Simulation summary

Calculations on Y2SeSCl2 [Pmm2] with DFT (LDA) yield a mean atomic volume of 25.5 Å³/atom.